With DFT-HSE06, we obtain for TaCr5 (Cmmm) a computed band gap of 0.00 eV.

As measured, Si0.5Ge0.5 (alloy, amorphous) has an optical gap of 1.43 eV (film, hydrogenated a-Si,Ge:H, about 50 at.% Ge, magnetron sputtered, Tauc plot). Calculations on a (1 1 0)-oriented SiGe surface (Fmmm) (d_slab = 12.7 Å, hydrogen termination) with r²SCAN+SOC yield a computed band gap of 0.81 eV.

Calculations on a (11-20)-oriented InAlAs2 surface (P3m1) (8.3 Å thick film) with GLLB-SC yield a computed band gap of 2.61 eV.

Calculations on a (10-10)-oriented Rb2LiTiCl6 surface (P-3m1) (18.1 Å thick film) with HSE12s (remark: doubtful: the cells may differ in a second way, such as a distortion that only some of them made, so their differences needn't come from the stated change) yield a computed band gap of 3.41 eV.

Calculations on a (10-10) film of CaSn2 (approx. thickness 12 Å, Pb instead of the outermost Sn) with HSEsol yield a computed band gap of 0.00 eV.

With HSE12, we obtain for Mg2Zn3S4Se (I-4m2) a computed band gap of 3.84 eV.

Experimentally, LaCu2Si2 (ThCr2Si2 type, I4/mmm) has a band gap of 0 eV (a metal, no gap). Calculations on LaCu2Si2 (Fmmm) with DFT-PBEsol yield a computed band gap of 0.00 eV.

Calculations on MgCd2ZnTe4 (Cm) with GW (G₀W₀@HSE06) yield a computed band gap of 2.44 eV.